First-principles data

According to r2SCAN meta-GGA, Zr3Ti2Mn3 [R3m, No. 160] has a magnetic moment of 0.18 μB per atom.